Calculated properties

BLYP gives antifluorite dipotassium sulfide a lattice constant a of 7.567 Å. Measurements on it find a = 7.39 Å (fluorite, X-ray diffraction).

optB88-vdW predicts that spinel disodium molybdate has a calculated band gap of 4.33 eV. Experiment gives Na2MoO4 (Fd-3m) an optical gap of 4.57 eV (absorption edge from [F(R)hv]^2 plot, UV-Vis diffuse reflectance).

LAK gives Heusler GaFeCo₂ a magnetic moment of 1.41 μB per atom. In the lab, it shows a saturation moment per atom of 1.3 μB (low temperature compared to Tc, SQUID magnetometry).

vdW-DF2 gives Tl2CeP2S7 (P21/c) a spin moment of Ce of 0.99 μB.

vdW-DF2 gives rocksalt table salt (Fm3̄m) a TO phonon at Γ of 163 cm⁻¹. Experiment gives NaCl (Fm-3m) a zone-centre TO phonon of 164 cm⁻¹ (300 K, reststrahlen frequency).

PET-OMat, harmonic, on a structure that the potential relaxed and DFT didn't predicts that zincblende aluminium phosphide (F4̄3m) (remark: without LO-TO splitting) has a highest zone-center phonon of 427 cm⁻¹. In the lab, it shows a zone-centre TO phonon of 54.6 meV (300 K).

vdW-DF3-opt2 predicts that KInTe₂O₆ (Pnma) has a formation energy of -1.48 eV per atom.

B3LYP predicts that strontium magnesium tetrafluoride (P2₁) (with r2SCAN cell and atomic positions) has a calculated band gap of 9.33 eV.